DFT results

- Rb2BiScTe4 in P2/m: r2SCAN+rVV10 cell volume per atom 36.0 Å^3/atom
- MnZrNbO₆ in P4₂nm: hybrid DFT (HSE06) calculated band gap E_g 2.87 eV
- La₂Au₄Zn₃Ga in P-4m2: DFT (r2SCAN) λ at the reflectance dip 550 nm, dip reflectivity R_dip 60 %
- VRh₄Pt₂ in C2/m: DFT (r2SCAN) average imaginary part of the interband relative permittivity (800–2500 nm) 118